When Mg(SO3F)2·2H2O in P-1 is calculated with r2SCAN+rVV10, the net spin moment is 0.00 μB/atom.
We ran r2SCAN+rVV10 on CsLuS2 in R-3m and found that its net spin moment is 0.00 μB/atom.
We ran GGA-PBE on Be7N8P2 in F-43m and found that its net spin moment is 0.00 μB/atom.
We ran r2SCAN+rVV10 on Tl3GaF6 in C2/m and found that its net spin moment is 0.00 μB/atom.
We ran GGA-PBE on DyOsB2 in Pnma (remark: 4f moments left out) and found that its net spin moment is 0.00 μB/atom.
We ran r2SCAN+rVV10 on ordered Ta0.5Nb0.5S2 in P-6m2 and found that its net spin moment is 0.00 μB/atom.
We ran r2SCAN+rVV10 on InLi3Si2Zn in Pmm2 and found that its net spin moment is 0.00 μB/atom.
When FeRu in P63/mmc is calculated with GGA-PBE, the net spin moment is 0.00 μB/atom.
We ran r2SCAN+U on F5RbTi in Imma and found that its net spin moment is 0.00 μB/atom.
When Mn2Sc7S10 in C2/m is calculated with r²SCAN, the net spin moment is 0.00 μB/atom.
When Ba2SrWO6 in C2/m is calculated with r2SCAN+rVV10, the net spin moment is 0.00 μB/atom.
When BaZn in Pm-3m is calculated with r²SCAN, the net spin moment is 0.00 μB/atom.
We ran r2SCAN+rVV10 on Rb2TiI2Br4 in I4/mmm and found that its net spin moment is 0.00 μB/atom.
When Be2H7La in C2/m is calculated with r²SCAN, the net spin moment is 0.00 μB/atom.
We ran r²SCAN on Ba3Au in P6322 and found that its net spin moment is 0.08 μB/atom.
When CsUO2(PO4) in P4/nmm is calculated with GGA-PBE, the net spin moment is 0.00 μB/atom.
When Br4K2Pt in P4/mmm is calculated with r²SCAN, the net spin moment is 0.00 μB/atom.
When (C3H3N3)2(I2) in P-1 is calculated with r2SCAN+D4, the net spin moment is 0.00 μB/atom.
We ran r²SCAN on CuCr2Se2SCl in P41 and found that its net spin moment is 0.86 μB/atom.
We ran r²SCAN on Ni6Se2Sn in I4mm (remark: the magnetic order is undecided) and found that its net spin moment is 0.01 μB/atom.
When F4PdPo in C2 is calculated with r2SCAN+rVV10, the net spin moment is 0.00 μB/atom.
When MnPd2F6 in P2 is calculated with r2SCAN+U, the net spin moment is 0.11 μB/atom.
When Sr2Pt3O8 in C2/m is calculated with r²SCAN, the net spin moment is 0.00 μB/atom.
We ran r²SCAN on AsFeSe in Pmn21 and found that its net spin moment is 0.00 μB/atom.
We ran r²SCAN on O13Sb4Sr3 in R3m and found that its net spin moment is 0.00 μB/atom.
When Ta4FeNiB4 in P4/mnc is calculated with r²SCAN, the net spin moment is 0.00 μB/atom.
We ran r²SCAN on Pt2Si2TiZr in Pmn21 and found that its net spin moment is 0.00 μB/atom.
When Br4CrFe in Pc is calculated with r2SCAN+U+rVV10, the net spin moment is 0.00 μB/atom.
When Gd2NiSb4 in P-4m2 is calculated with r2SCAN+rVV10, the net spin moment is 0.00 μB/atom.
When FeLiRbTe2 in I-4m2 is calculated with r²SCAN, the net spin moment is 0.00 μB/atom.
When full-Heusler Fe2GeTi in Fm-3m is calculated with GGA-PBE, the net spin moment is 0.00 μB/atom.
We ran r²SCAN on GePtS in R3 and found that its net spin moment is 0.00 μB/atom.